Q: What does r2SCAN+rVV10 give for initially bare hexagonal La2O3(0001), after replacing 1.7 O per nm² by 2 F each (1.20 nm² cell)?
A: The number of broken back bonds per cell is 0.

Q: What does r2SCAN+rVV10//rev-vdW-DF2 give for CH3CH(CH3)OH adsorbed on Ir(111) precovered with 2.5 Me-amd per nm² (1.61 nm² cell, Me-amd: N,N'-dimethylacetamidinate) (remark: the same calculation in rev-vdW-DF2 missed its lab check on clean surfaces)?
A: The ΔE_ads (negative for stable adsorption) is -0.87 eV.

Task: estimate the r2SCAN on r2SCAN+rVV10 geometries result for an F atom (bonded to Mo, and to Hf of the surface) of intact adsorbed MoF6 on hydroxylated monoclinic HfO2(001), with 7.6 bridging OH per nm² (coverage 0.95 per nm²) (remark: at best metastable, as a reacted form is lower).
Answer: ground-state QTAIM charge of F -0.69 e, final-state partial charge on F from Bader analysis, including the charge of the core hole -0.01 e and adsorbate Bader electron gain in the core-hole state (overstates charge transfer) 0.19

Task: estimate the r2SCAN+rVV10 result for the etch step (*Ge)(*GeH)2GeCl + Cl(g) → (*GeH)2GeCl2 + *Ge• (Cl• breaking the Ge-Ge back bond) on Ge(110), with one H on each top Ge atom (1.36 nm² cell) (remark: not checked against measurements; without the halogen atom's spin-orbit coupling).
Answer: ΔE from the separated reactants to the product -1.66 eV

Q: What does r2SCAN with semicore states give for an O atom (bonded to 3 In and 1 Zn at 2.11 to 2.39 Å) in amorphous In-Zn mixed oxide with a molar In-to-Zn ratio of 5:1 (melt-quench model no. 5, without defects) (remark: such values missed their lab check; a learned potential made the glass)?
A: The ¹⁷O quadrupolar coupling constant C_Q is -2.85 MHz.

Task: estimate the LAK on r2SCAN geometries result for an O atom (bonded to 2 In and 2 Zn; 2.75 Å from the defect) at an O vacancy (charge 0; the missing O was bonded to 1 In and 2 Zn; nearest metals Zn at 1.6 Å, Zn at 1.7 Å, In at 1.8 Å, Zn at 2.8 Å and In at 3.0 Å) in a-InGaZnO (In:Ga:Zn = 1:1:4) (remark: such values missed their lab check; a learned potential made the glass).
Answer: ¹⁷O quadrupolar coupling constant C_Q 2.74 MHz

Task: estimate the HSE06 hybrid DFT result for a C–Si defect pair (C_Al–Si_Al) in α-alumina (R3̄c, #167) (ground-state structure at each charge state q) (remark: the supercell may bias an open shell's anisotropy; not checked against measurements).
Answer: gradient of formation energy against tensile biaxial strain, (001) plane, charge +1, p-type limit (EF at VBM) 350 meV/% and dE_f/dε (uniaxial stress ∥ [100], tensile ε > 0, q = +1, EF = E_VBM) 123 meV/%

Task: estimate the DFT (PBEsol) result for perovskite-phase SrTiO₃ with Na occupying 2 of the Sr sites and Ta occupying 2 of the Ti sites in 8 formula units (single special quasi-random structure, zero-stress relaxed, space group Cm (No. 8), pseudocubic axes with a ≤ b ≤ c, monodomain, 0 K, constant-strain conditions) (remark: the same calculation in r2SCAN+rVV10 missed its lab check; a very soft mode makes the permittivity uncertain along one axis; the cell is polar, so this may be a frozen ferroelectric's response; omits the quantum motion that keeps real SrTiO3 non-polar).
Answer: Tr(ε_static)/3 106, zero-frequency relative permittivity along a 75.9, b-axis static dielectric constant 121 and static εr along c 121

Task: estimate the TASK result for a vacant Al site close to the coherent, pseudomorphic Al₀.₅Ga₀.₅N/GaN(0001) interface (1.6 Å into Al₀.₅Ga₀.₅N off interface 1, where GaN presents its Ga face (0001) to Al₀.₅Ga₀.₅N, 4×N coordination) (remark: one site in one model; the defect moves or rebonds away from this site; a broken-symmetry spin state; the same calculation in HSE06 missed its lab check).
Answer: effective correlation energy U for defect charge q = +2 -0.58 eV and effective correlation energy U for defect charge q = +1 0.09 eV

Task: estimate the PBEsol on HSE06 geometries result for an Au atom occupying a Ga lattice site (Au_Ga) in monoclinic InGaZnO₄ (IGZO) (P2/m, #10) (Ga and Zn ordered in rows, charge -1, spin 1/2, about Cs symmetry, nucleus: O with 1 Ga at 1.82 Å, 2 Zn at 1.92 to 2.12 Å and 1 Au at 2.26 Å, 2.26 Å from the atom with the most spin, mean of 2 alike).
Answer: a_iso(¹⁷O) -48.3 MHz, uniaxial hyperfine constant b of the oxygen-17 nucleus (A∥ = a + 2b) -16.4 MHz, e²qQ/h for ¹⁷O 3.10 MHz and Voronoi atomic spin population ρ 0.104 electrons

Task: estimate the r2SCAN meta-GGA result for an O atom (of a hydroxyl; neighbours In at 2.12 Å (which has 5 O), In at 2.25 Å (6 O), In at 2.44 Å (6 O); H at 1.042 Å; 1.04 Å from the defect) at interstitial H (charge +1; as a hydroxyl; nearest metals In at 2.6 Å, In at 2.6 Å, In at 2.7 Å, In at 2.7 Å and In at 2.8 Å) in a-InGaZnO (In:Ga:Zn = 5:1:3) (remark: such values missed their lab check; a learned potential made the glass).
Answer: ¹⁷O quadrupolar coupling constant C_Q 3.52 MHz and ηQ 0.39

Task: estimate the r2SCAN+rVV10 result for a surface Ru atom (bonded to 9 Ru, and to C and W of the adsorbate; level with the adsorbate-free surface's top heavy atom; one of 2 alike) beside the adsorbed product of the step W(CO)6 → W(CO)5* + CO* on bare Ru(0001) (coverage 0.99 per nm²) (remark: the product may have lower forms).
Answer: shortest Ru–Ru bond length 2.54 Å, upper end of the Ru–Ru bond-length range 2.82 Å, r(Ru_surf–C_ads) 2.58 Å and r(Ru_surf–W_ads) 2.65 Å

Q: What does r2SCAN+rVV10//rev-vdW-DF2 give for MoO₂I₂* → MoOI₂* + O* on Mo(321) precovered with 5.4 I/nm² (1.11 nm² surface supercell) (remark: the same calculation in rev-vdW-DF2 missed its lab check on clean surfaces' barriers; the barrier may be far too high, as the path may not begin at the reactant's lowest pose)?
A: The transition-state energy relative to the gas-phase reactant is -3.79 eV and the transition-state energy relative to that on the clean surface, both referenced to the gas phase is 3.84 eV.

Q: What does DFT (PBEsol) give for cubic Fe (iron) (Im3̄m, #229) (pure shear stress on the (112) plane in the [111̄] direction)?
A: The cell magnetic moment M_tot (1 atoms, 0% shear strain) is 2.1 Bohr magnetons, the cell magnetic moment M_tot (1 atoms, 1.4% shear strain) is 2.1 Bohr magnetons, the cell magnetic moment M_tot (1 atoms, 3.5% shear strain) is 2.1 Bohr magnetons, the cell magnetic moment M_tot (1 atoms, 7% shear strain) is 2.11 Bohr magnetons, the cell magnetic moment M_tot (1 atoms, 10.5% shear strain) is 2.13 Bohr magnetons and the cell magnetic moment M_tot (1 atoms, 14% shear strain) is 2.17 Bohr magnetons.

Task: estimate the HSE06 hybrid DFT result for a B–Mg defect pair (B_Si–Mg_Si) in 4H-silicon carbide (P6₃mc, #186) (4H polytype, q = -1, S = 1, Si(k)–Si(k) sites, near-C1 symmetry) (remark: the ground state is unsure).
Answer: total boron spin population 0.00 electrons, total carbon spin population 1.82 electrons, total magnesium spin population 0.11 electrons and total silicon spin population 0.07 electrons

Q: What does r2SCAN with semicore states give for an O atom (bonded to 2 In and 2 Zn at 1.95 to 2.47 Å) in amorphous In-Zn mixed oxide with a molar In-to-Zn ratio of 1:1 (melt-quench model no. 5, without defects) (remark: such values missed their lab check; a learned potential made the glass)?
A: The ¹⁷O quadrupolar coupling constant C_Q is 4.54 MHz.